Calculated properties

We ran r2SCAN+rVV10//rev-vdW-DF2 on HCHO* dissociation to CH2* + O* on the RuAl(110) surface exposing both Al and Ru (remark: the same calculation in rev-vdW-DF2 missed its lab check; the slab's lower magnetic state isn't used) and found that its Ea from the adsorbed reactant is 0.77 eV and its TS energy vs. gas-phase reactant is -1.23 eV.